| formula | space group | system | method | result |
|---|---|---|---|---|
| Ca3Ru2Au | P4/mmm | - | DFT (PBEsol) | lowest zone-center optical phonon frequency (negative if imaginary) 53.61 1/cm |
| BaAu₂As₂ | P2₁/m, no. 11 | - | hybrid DFT (HSE06) | calculated band gap 0.0 eV |
| Sc2InAlN4 | P3m1 | - | DFT (PBEsol) | bulk modulus 148 GPa |
| Cu₃BS₄ | I4̄2m, no. 121 | - | MACE-MPA-0 (machine-learned potential) | formation energy per atom -0.3 eV/atom |
| WInO₄ | P2₁/c, no. 14 | uniaxial strain ε = -2.4% along [100] | DFT (PBEsol) | mean atomic volume 12 A^3/atom |
| ordered CoSn₁.₅Ge₀.₅ | Pn3̄m, no. 224 | - | DFT (PBEsol) | mean atomic volume 18 A^3/atom |
| MgTaZn | P4/nmm | - | hybrid DFT (HSE06) | formation energy per atom 0.0 eV/atom |
| barium hexafluoroiridate(IV) | R3̄m, no. 166 | - | DFT (PBEsol) | lowest zone-center optical phonon frequency (negative if imaginary) -25.45 1/cm |